Computed values

hydroxylated (-111) face of monoclinic-phase HfO2 bearing 2.3 terminal and 2.3 bridging OH groups per square nanometer, Hf atom (in C2H7HfO3; bonded to 3 O, and to 2 O of the surface) of the adsorbed product of the step O-Hf(OMe)3* + H2O → O-Hf(OH)(OMe)2* + MeOH (earlier: Hf(OMe)4 monomer binds at O-H and loses OMe as MeOH), adsorbed at an areal density of 0.76/nm² by r²SCAN+rVV10 (remark: the product may have lower forms) → shortest bond length Hf-O 1.94 Å, longest bond length Hf-O 2.06 Å, shortest bond length Hf-O (to the surface) 1.92 Å, longest bond length Hf-O (to the surface) 2.12 Å, height above the adsorbate-free surface's top heavy atom 0.8 Å